Cs2PaUO6 [Fm-3m, no. 225] by r²SCAN+U → shear modulus G 75 GPa, Young's modulus (Y) 192 GPa
SrHg2 [P6/mmm, no. 191] by DFT (r2SCAN) → calculated band gap Eg 0.0 eV
LuCuZnAs2 [P3m1, no. 156] by DFT (r2SCAN) → bulk elastic modulus 90 GPa
Sc6WGe [Amm2] by DFT (r2SCAN) → average volume per atom 22 Å3/atom
Y3Mn3Ga2Al [P-62m, no. 189] by DFT (r2SCAN) → theoretical density 5.30 g cm⁻³, energy relative to the most stable decomposition products 3 meV per atom, cohesive energy 3.95 eV atom⁻¹, electronic DOS g(EF) 0.30 per eV per atom
Ge7Te2I10 [P-3m1, no. 164] by hybrid DFT (HSE06) → calculated Eg^dir 0.85 eV
Cs6CoSe2Br5 [I-4m2, no. 119] by DFT (r2SCAN) → theoretical density 4.60 g cm⁻³, cohesive energy 3.09 eV atom⁻¹, electronic DOS g(EF) 0.196 per eV per atom
KMg4P3 [R-3m, no. 166] by LAK → average volume per atom 23 Å3/atom
Y3Au3Sb4 [I-43d] by r²SCAN+rVV10 → total magnetic moment per atom 0.0 Bohr magnetons per atom
Cu2Be7Te8 [P-4m2] by DFT (r2SCAN) → theoretical density 5.38 g cm⁻³, energy relative to the most stable decomposition products 57 meV per atom, cohesive energy 3.43 eV atom⁻¹
LiAgMnS2 [I212121, no. 24] by hybrid DFT (HSE06) (remark: from a coarse k-mesh) → average altermagnetic spin splitting (HSE06) 0.047 eV
KOs2O5(OH) [C2, no. 5] by r²SCAN+rVV10 → enthalpy of formation -1.3 eV atom⁻¹
Ba2BC2N2(CN) [Cm, no. 8] by DFT (r2SCAN) (remark: without LO-TO splitting) → ω_max(Γ) 2121 cm^-1
Cs3CrO4F [I4/mcm, no. 140] by DFT-PBE → total magnetic moment per atom 0.0 Bohr magnetons per atom
Lu4BiO4Br [Cmmm] by DFT (r2SCAN) → calculated band gap Eg 1.5 eV
WICl3 [Immm, no. 71] by HSE06 with spin-orbit coupling → calculated band gap Eg 1.0 eV
Re4CoOsIr2 [Amm2, no. 38] by DFT (r2SCAN) → average volume per atom 14 Å3/atom
Cs2NaAcCl6 [Fm-3m, no. 225] by r²SCAN+rVV10 → theoretical density 3.58 g cm⁻³, energy relative to the most stable decomposition products 49 meV per atom, cohesive energy 3.96 eV atom⁻¹
GaAlP2 [P63mc, no. 186] by r²SCANh → enthalpy of formation -0.7 eV atom⁻¹
LiLu4RhSi4 [P21/m, no. 11] by DFT-PBE → total magnetic moment per atom 0.0 Bohr magnetons per atom
RbTa(PO4)2 [R-3, no. 148] by DFT (r2SCAN) → average volume per atom 16 Å3/atom
Fe2Br3Cl3 [R32] by r²SCAN+U+rVV10 → total magnetic moment per atom 0.0 Bohr magnetons per atom
ThIrAl [P-62m, no. 189] by DFT (r2SCAN) → theoretical density 12.10 g cm⁻³, energy relative to the most stable decomposition products -71 meV per atom, cohesive energy 6.58 eV atom⁻¹, electronic DOS g(EF) 0.52 per eV per atom
Ba2NiIrO6 [C2/m, no. 12] by DFT-PBE → maximum atomic magnetic moment μ_max 1.44 μ_B, saturation magnetization 0.00 T, unsigned degree of spin polarisation at EF 0.0 %, E(lowest non-FM order) − E(FM) -3 meV per magnetic atom
Y2Cd6O9 [P-31m, no. 162] by DFT (r2SCAN) → calculated band gap Eg 1.5 eV
magnesium thioaluminate (MgAl2S4) [I-42d, no. 122] by DFT (r2SCAN) → theoretical density 2.05 g cm⁻³, energy relative to the most stable decomposition products 365 meV per atom, cohesive energy 3.99 eV atom⁻¹
Be3As2 [I-42d] by r²SCAN+rVV10 → total magnetic moment per atom 0.0 Bohr magnetons per atom
Ti3CuO [Cmcm, no. 63] by DFT (r2SCAN) → total magnetic moment per atom 0.0 Bohr magnetons per atom
Na2MnIn [F-43m] by r²SCANh → calculated band gap Eg 0.0 eV
Ba2MgCl6 [P21/c] by r²SCAN+rVV10 → theoretical density 3.44 g cm⁻³, energy relative to the most stable decomposition products 6 meV per atom, cohesive energy 4.33 eV atom⁻¹
Sr2SbI3 [C2/m, no. 12] by rev-vdW-DF2 → enthalpy of formation -1.4 eV atom⁻¹
CoInCm2O6 [P21/c, no. 14] by DFT (r2SCAN) → theoretical density 10.46 g cm⁻³, energy relative to the most stable decomposition products 26 meV per atom, cohesive energy 5.70 eV atom⁻¹